Simulation summary

A phosphorus dopant on an oxygen site (P_O) (site 3 of 5) in monoclinic magnesium chromate(VI) [No. 12] (site fraction 1/32) was studied in HSE, where its substitutional energy equals 2.11 eV.
monoclinic CoSI [No. 12] was studied in GW (G0W0@PBEsol), where its theoretical band-gap energy equals 0.69 eV.
Within HSE, the neutral titanium vacancy (V_Ti) (next to 10 Pd and 2 Ti) in orthorhombic Ti3Pd5 intermetallic [No. 72] (Pd-rich case, periodic cell with 32 atoms) (remark: doubtful: it includes the strain energy of another functional's geometry) is found to have a formation energy E_f of 0.74 eV.
Within HISS, the (11-20) face of rhombohedral CdHg3S2Te2 [No. 160] (slab thickness = 4.4 Å) is found to have an ionization energy of 6.10 eV.
Within HISS, the (001) face of monoclinic RbSmC2O6 [No. 15] (slab thickness = 6.7 Å) is found to have a magnetization M of 0.50 μB/atom.
Neutral oxygen in an interstitial position (O_i) in cubic strontium gold antimonide (SrAu4Sb) [No. 216] (supercell size: 24 atoms) was studied in LAK, where its electronic DOS in a window of about ±0.4 eV centered on the Fermi energy equals 0.273 states/eV per atom.
Within MACE-MPA-0 (machine-learned potential), orthorhombic Pd4MnPt5Ni4 intermetallic [No. 38] is found to have a bulk elastic modulus of 201 GPa.
tetragonal YSc4 intermetallic [No. 139] was studied in r²SCAN, where its unit cell dimension a equals 3.381 Å and its lattice constant c equals 23.27 Å.
Within r2SCAN+rVV10, Sb substituting for Sn (next to 3 In, 4 Ni and 2 Rh) in RhNi5In3Sn3 [Pmm2] (1 in 6) is found to have an electronic DOS in a window of about ±0.4 eV centered on the Fermi energy of 0.487 states/eV per atom.
Bi substituting for In in antiperovskite La3InO [Pm-3m] (1 in 8) was studied in HISS (remark: doubtful), where its electronic DOS in a window of about ±0.4 eV centered on the Fermi energy equals 0.627 states/eV per atom.
Within GGA-PBEsol, the (001) face of orthorhombic RuGa2 intermetallic [No. 70] (slab thickness = 8.7 Å) is found to have an E_vac − E_F of 4.48 eV.
Neutral titanium on the gold site (Ti_Au) in tetragonal Ti3Ru2Au intermetallic [No. 123] (pure-element reservoirs, 24-atom supercell) was studied in optB88-vdW (remark: doubtful: it includes the strain energy of another functional's geometry), where its formation energy E_f equals 0.46 eV.
Within LAK, a nitrogen dopant on an oxygen site (N_O) (6-fold site) in tetragonal Rb2LaNb2O7Cl [No. 123] (14.3% N-doped) is found to have a net μ_spin per cell of 1 Bohr magnetons.
Within r²SCAN, orthorhombic SrAl4Ga2 intermetallic [No. 25] is found to have a ρ of 3.736 g/cm3, a mean nearest-neighbour (NN) spacing of 2.648 Å, a unit cell dimension a of 4.286 Å, a b-axis lattice constant of 4.339 Å, a lattice constant c of 8.007 Å and a mean Ga–neighbor distance (3 nearest neighbors) of 2.568 Å.
monoclinic rubidium potassium silver arsenide (RbKAgAs) [No. 11] was studied in GGA-PBEsol, where its volume per atom equals 30.5 Å^3/atom.
CdZn3Se2Te2 [Pmm2] was studied in r²SCAN, where its unit cell dimension a equals 4.231 Å, its b-axis lattice constant equals 4.256 Å and its lattice constant c equals 12.02 Å.